Calculated properties

crystal	case	method	remark	nuclear quadrupole coupling constant C_Q of ⁷¹Ga [MHz]
low-density amorphous InGaZnO4 (4.75 g/cm³)	Ga atom (bonded to 4 O at 1.77 to 1.91 Å), no defects, quench #4	HSE06 on r2SCAN geometries	such values missed their lab check; a learned potential made the glass	-26.3